Computed values

Q: What does r²SCAN give for a Cl interstitial in ferroelectric lithium metatantalate (remark: the guest may have taken a host atom's site)?
A: The distance from the Cl atom to its nearest neighbour, O (charge +5) is 1.51 Å.